compressively strained SiO2/Si(001) (1.5% biaxial), Si atom (bonded to 4 Si at 2.34 to 2.58 Å; 2.1 Å from the defect's centre; 6.3 Å into the Si from the interface) at a Si vacancy (charge -1; spin moment 1 μB; 7.7 Å into the Si from the interface) in a stack / PBEsol ΔSCF on HSE06 geometries (remark: atoms' shifts narrowly missed their lab check; one small model of the interface; the frozen core made Si's shifts 12% too large in test molecules; not converged with the cell's size) / initial-state (IS) core-level shift ΔEIS of Si 2p, with the mean binding energy inside the defect-free silicon taken as zero: -0.43 eV
reaction of HfF3I with HI to form HfF2I2 and HF in the gas phase / ωB97M-V//ωB97X-D3(BJ) (remark: this method missed its lab check on transition metals' reaction enthalpies) / ΔH of reaction at 298 K: 43.4 kJ/mol / free enthalpy of reaction ΔrG at 100 °C and 1 bar: 45.3 kJ/mol / free enthalpy of reaction ΔrG at 200 °C and 1 bar: 46.2 kJ/mol / free enthalpy of reaction ΔrG at 300 °C and 1 bar: 47.1 kJ/mol / free enthalpy of reaction ΔrG at 400 °C and 1 bar: 48.0 kJ/mol
anatase TiO2 with 1 Dy for Ti and 1 interstitial H in 16 formula units, lowest arrangement found, stress-free, space group P1, the ideal anatase cell's axes a ≤ b, single domain at 0 K and fixed strain / DFT-LDA (remark: the same calculation in r2SCAN+rVV10 missed its lab check; functionals disagree on whether it's polar; the cell is polar, so this may be a frozen ferroelectric's response) / a-axis large-signal dielectric constant κ for a ±1 MV/cm field swing: 53.4 / ΔPa at E = 1 MV/cm (stiffer polarity): 4.08 μC/cm2 / energy storage density (ESD) at 1 MV/cm in the stiffer of the ±a directions: 2.03 J/cm³ / dielectric polarisation induced along a by a 1 MV cm⁻¹ field in the higher-permittivity sense: 5.20 μC/cm2 / energy storage density (ESD) at 1 MV/cm in the softer of the ±a directions: 2.70 J/cm³
argutite (GeO2), substitutional rhodium on the germanium site, charge 0, spin 1/2, about D2h symmetry, nucleus: Ge with 6 O at 1.88 to 1.91 Å, 3.44 Å from the atom with the most spin, mean of 4 alike / hybrid DFT (HSE06) / CQ(⁷³Ge): 15.6 MHz / nuclear quadrupole coupling asymmetry η: 0.40 / net spin within the atom's Voronoi cell: 0.000 electrons
dimerized (100) surface of Si0.5Ge0.5 with (2×1) periodicity and one hydrogen atom adsorbed on each dimer atom, N atom (in C6H18AlN3; bonded to 2 C and Al, and to Si of the surface) of reacted Al(NMe2)3 (inserted into a surface Ge-Si bond), coverage 0.82 per nm² / r²SCAN on r²SCAN+rVV10 geometries (remark: one random arrangement of the alloy; other products may be lower) / N Bader charge (ground state): -1.59 e / Bader atomic charge q(N) in the core-hole final state, hole charge counted: -1.38 e / adsorbate's uptake of Bader electrons in response to core ionisation (overstates the charge transfer): 0.24
C [Fd-3m], Si on C's site next to a vacancy of C, net spin 1 μB at charge +1 and 2 μB at charge 0 / DFT (r2SCAN) (remark: one charge would lose its carrier to a band; such energies were too low in their lab check) / vertical emission energy for radiative electron capture at charge state +1: 4.35 eV
clean Ni(111) single-crystal surface, ordered monolayer of the thiol C6H6S (R-SH → RS* + ½ H2, R = phenyl), 3.85 molecules per nm², 2 per cell / rev-vdW-DF2 (remark: this kind of calculation missed its lab check; such changes were mostly too negative; a ring has leant over, and binds through its carbons) / WF shift vs. uncoated substrate: -1.71 eV
rhombohedral perovskite LaAlO3, substitutional tungsten on the lanthanum site / r²SCAN with HSE06 band edges (remark: such peaks were too low in GaN) / vertical emission energy for radiative hole capture by the +2 state: 1.12 eV
amorphous 3:2:1 indium-gallium-zinc oxide, O atom (bonded to 1 In, 2 Ga and 1 Zn; 2.93 Å from the defect) at interstitial H (charge -1; as H on metal; nearest metals In at 1.8 Å, Ga at 2.0 Å, Zn at 2.0 Å, Ga at 2.8 Å and Ga at 3.1 Å) / DFT (r2SCAN) (remark: not checked against measurements; a learned potential made the glass; usually not the lowest form at this charge; without the cell's charged background, about 0.2 eV higher per unit of positive charge; with the core hole its sign may differ) / initial-state O 1s binding energy relative to the average for oxygen in the defect-free film: 0.10 eV / ΔEB(O 1s, initial state) with respect to the same site in the defect-free cell: 0.19 eV
gaseous CoCl2(thf)⁺, quintet, cation of: dichloro(tetrahydrofuran)cobalt / PBE0-D3(BJ)//ωB97X-D3(BJ) (remark: the triplet is spin-contaminated, so the true gap may differ much) / E(triplet) − E(quintet): 0.67 eV
hydroxylated monoclinic ZrO2(001), with 7.5 bridging OH per nm², after adsorbing 1.9 HCl per nm², reaction HCl(g) → HCl(surface, split or whole), 1.07 nm² cell / RPBE//r²SCAN+rVV10 (remark: not checked against measurements) / mean reaction energy between zero coverage and this coverage: -0.66 eV / average reaction energy from 0.9 per nm² to this coverage: -0.67 eV
vacancy-compensated Y-doped Pca2₁ HfO2, Y on 6.25% of cation sites and vacancies on 1.56% of O sites, clamped to the polar phase's (001) plane at -3% biaxial strain, in its own lowest orientation, one quasi-random Hf30Y2O63 cell / DFT-LDA (remark: not checked against measurements) / total energy relative to the ferroelectric orthorhombic (Pca2_1) film: -63.2 meV per formula unit
wurtzite AlN [P63mc], C on N's site next to Mg on Al's site, in its lowest form at each charge / hybrid DFT (HSE06) (remark: the pair may not be bound; not checked against measurements) / lowest principal value of the elastic dipole tensor for q = -2, EF = E_VBM (positive = expansive): -3.8 eV / middle of the three eigenvalues of the elastic dipole P, charge state q = -2, Fermi level pinned at the VBM, P > 0 for expansion: 22.9 eV / largest elastic dipole eigenvalue at charge -2, Fermi energy at the valence-band maximum (positive if the lattice expands): 22.9 eV
4H-SiC [P63mc], F on C's site next to Ga on Si's site, 4H polytype, charge +1, spin 1/2, on the hexagonal site of Si and the quasi-cubic site of C, about C1 symmetry, nucleus: Si with 4 C at 1.88 to 1.89 Å, 2.91 Å from the atom with the most spin / r²SCAN on HSE06 geometries (remark: this charge is never the stable one; the isotropic part lacks core polarization) / A_iso(²⁹Si): -33.7 MHz / ²⁹Si anisotropic hyperfine parameter b (with A∥ = a + 2b): -2.17 MHz
non-crystalline InGaZnO4 formed by cooling at 270 kelvin per picosecond, O atom (bonded to 2 Ga and 1 Zn; 3.41 Å from the defect) at an O vacancy with one H 3.5 Å away (charge -1; as H on metal; the missing O was bonded to 1 In and 3 Zn; the metals nearest to the vacant site are In at 1.6 Å, In at 1.8 Å, Zn at 2.0 Å, Zn at 3.6 Å and In at 3.9 Å) / DFT (r2SCAN) (remark: such values missed their lab check; a learned potential made the glass; metals trap two of the electrons, and in HSE06 such forms are almost never as stable as charge +1; includes a lasting rearrangement of the glass) / electric quadrupole coupling constant C_Q of the O-17 nucleus: 5.61 MHz / asymmetry parameter of the nuclear quadrupole interaction: 0.15
reaction Ru(cymene)(tmm)* + O* → Ru(cyclo[C(C(CH3)2)CHCHC(CH3)CHCH])(tmm)* + OH* on Ru(0001) precovered with 7.5 O per nm², 1.59 nm² cell, cymene: p-cymene, tmm: trimethylenemethane / rev-vdW-DF2 / transition-state C–H bond length for the bond being broken: 1.39 Å / length of the forming H-O bond in the transition state: 1.17 Å / imaginary frequency of the transition state (magnitude, rigid slab): 1040 1/cm / net charge on the adsorbate at the saddle point (Bader partitioning): -0.12 e / ZPE correction to the forward barrier: -0.12 eV
HfO2 [No. 29], cleavage on the (100) plane, polar orthorhombic structure, axes b < c < a, cut between atomic planes 0.17 Å apart, with O outermost on both sides / r²SCAN+rVV10 on r²SCAN geometries (remark: not checked against measurements) / unrelaxed cleavage energy (total for both faces): 5.46 J m-2 / σ_max of the rigid traction–separation curve (estimated at the r²SCAN peak position): 40.9 GPa
nitrogen atom bound to the bare rhenium(0001) surface, coverage 0.95 per nm² / RPBE / d_min(N_ads-Re_surf): 1.97 Å
amorphous AlOF model, ligand transfer F* + Zn(C2H5)2 → C2H5* + ZnF(C2H5), which hands C2H5 to a top Al atom (originally bonded to 4 F and 2 O), 1.39 nm² cell / rev-vdW-DF2//r²SCAN+rVV10 (remark: r2SCAN+rVV10 missed its lab check on barriers; a more strongly bound state lies off this path; one site of one small amorphous model; the ligand ends on another atom; the starting site has a lower form) / highest overall barrier between any state and a later state, with the desorption step counted: 1.61 eV
aqueous cleavage of the Ge-O bond of Ge(GeH3)3-OH (a cluster model of germanium) by acid hydrolysis with H3O⁺, 3 further explicit waters, etchant at 1 mol/L, associative path / r²SCAN-D4/SMD//B3LYP-D4 (remark: this method missed its lab check; the vibrations don't confirm a saddle) / maximum Gibbs energy rise from the reactants or any minimum to a later transition state at 25 °C: 30.9 kJ/mol / decadic logarithm of the Eyring–Polanyi rate per bond in s⁻¹ at 25 °C with etchant at 1 mol dm⁻³: 7.4
gallium-doped wurtzite ZnO (4.17% of the cation sites) with 2.08% compensating cation vacancies, stress-free, one quasi-random Zn45Ga2O48 cell, uniform polarization reversal through the layered hexagonal structure / DFT (r2SCAN) (remark: not checked against measurements) / ΔEsw (switching barrier): 103.8 meV per formula unit / total energy change on polarization reversal with the dopant configuration frozen: 0.5 meV per formula unit
TiN [No. 225], C trapped at a vacancy of N, C next to 6 Ti / RPBE on rescaled r²SCAN geometries (remark: not checked against measurements) / binding energy of interstitial carbon to the vacancy excluding ZPE (positive for attraction): 6.34 eV / Eb(C–vacancy) for interstitial C (positive = bound, incl. r²SCAN ZPE): 6.35 eV
aqueous reaction Ti(OH)3-OSi(OH)3 + H3PO4 (Ti–O cleavage, Ti silicate cluster model), 3 further explicit waters, etchant at 1 mol/L, a path on which the metal first binds the new group / PBE0-D3(BJ)/SMD//B3LYP-D4 (remark: this method missed its lab check; includes the metal's uptake of water; the metal may hold too few waters; forms with a further bridge, which can be much lower, were left out) / Gibbs energy change at 25 °C from the separated reactants to the first intermediate (bond uncleaved, metal bearing a new group other than water): -34.1 kJ/mol / relative free energy of TS2 at 25 °C (Ti-O bond formation, separated reactants taken as zero): -7.7 kJ/mol / ΔG(IM2) relative to isolated reactants (bond unbroken, new metal-bound group other than H₂O, T = 25 °C): -37.5 kJ/mol / ΔG(separated reactants → H-transfer TS3) at 25 °C: -9.1 kJ/mol
Q³ α-cristobalite SiO2(101) surface (4.9 SiOH nm⁻²), band of the O-H stretch of OH bonded to Sn (one mode per cell) at the reacting site after the step Sn-O-H* + HfCl4 → Sn-O-HfCl3* + HCl (earlier: SnCl4 binds at O-H and loses Cl as HCl, then H2O replaces the grafted group's Cl with OH, releasing HCl (three times)), 1.6 nm² cell / r²SCAN+rVV10 (remark: not checked against measurements; the product may have lower forms) / infrared band strength per cell for out-of-plane polarisation: 4.7 km/mol